Simulation summary

Li4SiCPN3 in Amm2
functional: PET-OMat-S (machine-learned potential)
remark: doubtful: the cell and its end members may not have kept one structure
energy of mixing ΔE_mix (reference states: Li4C2PN3 and Li4Si2PN3, both in space group Amm2): 16.32 meV/atom